Calculated properties

formula  symmetry  functional  shear modulus [GPa]  Young's modulus [GPa]
Bi₂TeBr  R-3m, no. 166  r²SCAN+rVV10  12  30